{"compound": "NbPdSi", "space_group": "Pnma", "system": "+2% equibiaxial strain in (001)", "method": "HSE12", "volume [Å^3/atom]": 15}
{"compound": "LaAg7O12", "space_group": "Im-3", "method": "MACE-MPA-0 (machine-learned potential)", "remark": "without LO-TO splitting", "highest-frequency Γ mode without LO–TO splitting [cm^-1]": 491}
{"compound": "Ca5Bi2O2", "space_group": "P4/mmm", "system": "+3.6% equibiaxial strain in (001)", "method": "PBEsol+D3", "volume [Å^3/atom]": 24}
{"compound": "In3Sc2N5", "space_group": "C2/m", "system": "+3% uniaxial strain along [001]", "method": "DFT (r2SCAN)", "length of lattice vector a [Å]": 10.74, "b [Å]": 3.252, "c lattice constant [Å]": 8.219, "density ρ [g/cm3]": 6.734, "nearest-neighbor distance averaged over all atoms [Å]": 2.290, "distance from scandium to the closest atom in its first coordination shell [Å]": 2.264}